{"formula": "MgZr4C2Bi", "sg": "P-6m2", "xc": "r²SCAN", "field gradient Vzz (Mg) [×10²¹ V/m²]": -2.45, "field gradient's asymmetry (Mg)": 0.00, "quadrupole coupling size (Mg) [MHz]": 11.8, "highest NQR line (Mg) [MHz]": 3.53, "field gradient Vzz (C) [×10²¹ V/m²]": 0.14, "field gradient's asymmetry (C)": 0.00}
{"formula": "GaCa2Sr", "sg": "Pnma", "xc": "r²SCAN", "electrons per atom (filled shells, Ga 4s)": 1.7, "band centre from the Fermi level (filled shells, Ga 4s) [eV]": -5.73, "electrons per atom (filled shells, Ga 4p)": 3.7, "band centre from the Fermi level (filled shells, Ga 4p) [eV]": -1.09}
{"formula": "Y8SiBi3Te4", "sg": "R-3m", "xc": "r2SCAN+rVV10", "computed band gap [eV]": 0.0}
{"formula": "NbFr3TeS3", "sg": "R3m", "xc": "r2SCAN+rVV10", "electrons per atom (filled shells, Nb 4d)": 3.9, "electrons per atom (filled shells, Te 5s)": 1.8, "band centre from the valence band top (filled shells, Te 5s) [eV]": -9.45, "electrons per atom (filled shells, Te 5p)": 4.9, "band centre from the valence band top (filled shells, Te 5p) [eV]": -0.58, "electrons per atom (filled shells, S 3p)": 4.8}
{"formula": "Rb3Nd2SmO6", "sg": "C2/m", "xc": "r²SCAN", "electrons per atom (filled shells, O 2p)": 5.0, "band centre from the valence band top (filled shells, O 2p) [eV]": -0.89}
{"formula": "Fe4IrGa", "sg": "P4/mmm", "xc": "r²SCAN", "unscreened plasma energy of free electrons [eV]": 4.81, "least unscreened plasma energy over polarisations [eV]": 4.24, "lowest plasmon [eV]": 15.99, "plasmonic quality −ε1/ε2 at 633 nm": 0.05, "sunlight absorbed by an opaque piece [%]": 39, "daylight through a 10 nm film [%]": 21}
{"formula": "V2Co9Ga", "sg": "P4/mmm", "xc": "r²SCAN", "absorption of a small sphere in water (400 to 700 nm) [μm²/μm³]": 9.0, "absorption of a small sphere in water (700 to 1350 nm) [μm²/μm³]": 2.6}
{"formula": "Pu2CaCl8", "sg": "C2/m", "xc": "r2SCAN+rVV10", "energy of formation [eV/atom]": -2.5}